DFT results

The neutral selenium vacancy in Zr₃Ti₃CoSe₂ (space group P31m) (27-atom simulation cell, with respect to the elemental phases) was studied in MACE-MPA-0 (machine-learned potential), where its formation energy E_f equals 3.98 eV.
Within HSE06, a neutral Pd vacancy (site 4 of 4) in Pd9CuIn2 (space group P4/mmm) (24-atom cell, from the pure elements) (remark: doubtful: it includes the strain energy of another functional's geometry) is found to have a formation energy E_f of 1.07 eV.
A neutral molybdenum antisite on the titanium site in Ti₂MoAu (space group P4/mmm) (32-atom simulation cell, with respect to the elemental phases) was studied in r2SCAN, where its formation energy E_f equals 1.01 eV.
K2Cd2STe2 (space group C2/m) was studied in HISS+SOC, where its theoretical largest energy gap near the Fermi level equals 2.479 eV and its theoretical energy gap between occupied and unoccupied states equals 2.479 eV.
A neutral tellurium antisite on the calcium site (site 1 of 2) in Ca₂AgTeO₆ (space group P1) (30-site supercell) was studied in HSEsol+SOC, where its mean density of states in a window of roughly ±0.4 eV centred on EF equals 0.184 states/eV per atom.
Within MACE-MPA-0 (machine-learned potential), Ca₂MgTl₄Al₂ (space group C2/m) (remark: doubtful: the cell and its end members may not have kept one structure) is found to have an excess enthalpy over a mechanical mixture of C2/m Ca₃Tl₄Al₂ and C2/m Mg₃Tl₄Al₂ of -7.475 meV atom⁻¹.
SrRuGa (space group P4/nmm) was studied in r2SCAN, where its theoretical energy band gap equals 0.00 eV.
InBPSb (space group P3m1) was studied in r2SCAN+D3(BJ), where its theoretical energy band gap equals 0.44 eV.
Within r2SCAN, the neutral oxygen vacancy in BaOsFeO₆ (space group P312) (27-site supercell) is found to have a highest spin moment of any atom of 2.732 Bohr magnetons.
Ba₃SrO₃ (space group R3m) was studied in r2SCAN, where its transverse wave speed cT in a polycrystalline solid equals 1.588 km s⁻¹ and its Debye temperature from elastic constants equals 170.7 K.
Within r2SCAN, a neutral phosphorus interstitial in ordered Hf₀.₂₅Zr₀.₇₅P (space group P3m1) (32-atom simulation cell, with respect to the elemental phases) is found to have a formation energy E_f of 3.31 eV.
A tungsten substitutional on molybdenum in Ti₃MoSi₄ (space group Pmmm) (1-in-4 replacement) was studied in PBEsol, where its ΔE_sub equals 0.43 eV.
AuBi (110) (space group Fm-3m) (thickness t = 18.6 Å) was studied in r2SCAN, where its mean density of states in a window of roughly ±0.2 eV centred on EF equals 0.476 states/eV per atom.
Within HSE06, a hafnium substitutional on tin in stannite Cu₂HgSnSe₄ (1-in-4 replacement) is found to have a ΔE_sub of -2.18 eV.
Within PBEsol, the neutral niobium vacancy (site 4 of 5) in Nb₁₁Mo (space group C2/m) (Mo-rich environment, 36 atoms per supercell) is found to have a formation energy E_f of 3.23 eV.
A lead substitutional on antimony (site 1 of 3) in Ba₂AgZn₃Sb₄ (space group C222) (1-in-12 replacement) was studied in HISS, where its mean density of states in a window of roughly ±0.4 eV centred on EF equals 0.199 states/eV per atom.